BiCuO2 (P21/m) | r2SCAN+rVV10 | lattice thermal conductivity in r2SCAN with dispersion forces at 300 K in the best direction: 6.8 W/(m K)
ZrGeTe4 (Cmc21) | r2SCAN+rVV10 | lattice thermal conductivity in r2SCAN with dispersion forces at 300 K in the best direction: 7.4 W/(m K)
beta-V2O5 (P21/m) | r2SCAN+D4 | lattice thermal conductivity in r2SCAN with dispersion forces at 300 K in the best direction: 11.1 W/(m K)
HfS₃ (P2₁/m, No. 11) | r2SCAN+D4 | lattice thermal conductivity in r2SCAN with dispersion forces at 300 K in the best direction: 25.1 W/(m K)
Mg₂Al₂Se₄S (P-3m1, No. 164) | r2SCAN+rVV10 | lattice thermal conductivity in r2SCAN with dispersion forces at 300 K in the best direction: 7.7 W/(m K)